DFT results

| crystal | symmetry | method | remark | formation energy [eV/atom] |
|---|---|---|---|---|
| BaCaCdAs2 | No. 36 | PET-MAD-S 1.6 (machine-learned potential) | - | -1.19 |
| Hf4GaC2Te | No. 187 | HSE06 hybrid DFT | doubtful: it includes the strain energy of another functional's geometry | -0.91 |
| Sc3Sb2Te | P63/mmc | PET-MAD-S 1.6 (machine-learned potential) | - | -1.24 |
| VNi2Si3 | No. 160 | PET-OMat-S (machine-learned potential) | - | -0.34 |